First-principles data

[HISS] rutile titania, vanadium dopant on a Ti site, total magnetic moment 0 μB for q = +1 and 1 μB for q = 0 (remark: depends on the cell's size; from an extrapolated curve; such barriers missed their lab check, and real ones can be far lower): classical barrier for electron capture at charge state +1 (configuration-coordinate diagram) = 0.19 eV
[DD-r2SCAN] monoclinic zirconium dioxide in P21/c, No. 14, Pd_Zr, total magnetic moment 2 μB for q = +2 and 1 μB for q = +1, metastable configuration at q = +2 (remark: the same atoms are lower as another defect; the host also self-traps holes; from an extrapolated curve; such barriers missed their lab check, and real ones can be far lower): classical activation energy for hole capture at charge +1, from the CC diagram = 0.04 eV, activation barrier for capture of a hole at charge +1, Marcus model = 0.05 eV
[HSE06] zinc-blende CdTe in F-43m, F on Te's site, net spin 1 μB at charge 0 and 0 μB at charge -1 (remark: one charge is never the lowest (negative U); it has rearranged away from the named sites; such barriers missed their lab check, and real ones can be far lower): classical barrier for electron capture at charge state 0 (configuration-coordinate diagram) = 0.02 eV, Marcus electron-capture barrier, q = 0 = 0.01 eV, activation barrier for capture of a hole at charge -1, Marcus model = 0.04 eV
[HSE06] HfZrO4 in Pc, Y on Zr's site next to interstitial H, net spin 1 μB at charge +1 and 0 μB at charge 0, in a metastable form at charge 0 (remark: the same atoms are lower as another defect; the host also self-traps holes; from an extrapolated curve; such barriers missed their lab check, and real ones can be far lower): classical activation energy for hole capture at charge 0, from the CC diagram = 0.08 eV, activation barrier for capture of a hole at charge 0, Marcus model = 0.10 eV
[HSE06] beta-Ga2O3 in C2/m, Mo on Ga's site, on the Ga site with 4 O neighbours at a mean 1.84 Å, net spin 0 μB at charge +3 and 1 μB at charge +2, in a metastable form at charge +2 (remark: such barriers missed their lab check, and real ones can be far lower): classical barrier for electron capture at charge state +3 (configuration-coordinate diagram) = 0.39 eV, Marcus electron-capture barrier, q = +3 = 0.30 eV
[HISS] alpha-aluminum oxide in R-3c, No. 167, Au_Al, total magnetic moment 1 μB for q = -1 and 0 μB for q = -2 (remark: such barriers missed their lab check, and real ones can be far lower): classical barrier for electron capture at charge state -1 (configuration-coordinate diagram) = 1.31 eV, Marcus electron-capture barrier, q = -1 = 1.21 eV, activation barrier for capture of a hole at charge -2, Marcus model = 1.30 eV
[HISS] wurtzite AlN in P63mc, Os on Al's site, net spin 2 μB at charge -1 and 3 μB at charge -2 (remark: such barriers missed their lab check, and real ones can be far lower): classical barrier for electron capture at charge state -1 (configuration-coordinate diagram) = 0.00 eV
[HSE06] alpha-quartz silicon dioxide, F_i-Al_Si, total magnetic moment 1 μB for q = +1 and 0 μB for q = 0 (remark: the same atoms are lower as another defect; from an extrapolated curve; such barriers missed their lab check, and real ones can be far lower): classical activation energy for hole capture at charge 0, from the CC diagram = 0.17 eV, activation barrier for capture of a hole at charge 0, Marcus model = 0.20 eV